First-principles data

PBEsol gives the band of the Si-O stretch of O bonded to Mo and Si (mixed with the bend of OH bonded to Si; one mode per cell) at the reacting site after the step O-H* + Mo(NMe2)4 → O-Mo(NMe2)3* + HNMe2 on (101)-oriented alpha-cristobalite SiO2 with 4.9 Q3 Si-OH surface sites per nm² (1.6 nm² supercell) (remark: the product may have lower forms) an average length of the bonds undergoing the stretching vibration of 1.607 Å.